Calculated properties

TaNbCo4 (P-6m2)
functional: PBE
mean density of states in a window of roughly ±0.4 eV centred on E_F: 1.430 states/eV per atom
spin polarisation in the vicinity of the Fermi level: -6.11 %
highest spin moment of any atom: 0.496 Bohr magnetons

TiO2-II (Pbcn)
functional: mBJ
hole effective mass (harmonic mean over directions): 1.520 mₑ
observed: TiO2 (anatase, I41/amd): hole mass 0.8 m_e